Computed values

Crystal & Case & Functional & Remark & ¹⁷O C_Q [MHz] & Quadrupole asymmetry parameter η \\
\hline
a-InGaZnO$_4$ (low density, 4.75 g/cc) & O atom (bonded to 1 Ga and 2 Zn; 3.72 Å from the defect) at interstitial H (charge +1; as a hydroxyl; nearest metals Ga at 2.4 Å, Ga at 2.6 Å, Zn at 2.7 Å, Zn at 2.9 Å and In at 3.2 Å) & r2SCAN meta-GGA & such values missed their lab check; a learned potential made the glass & 5.71 & 0.10 \\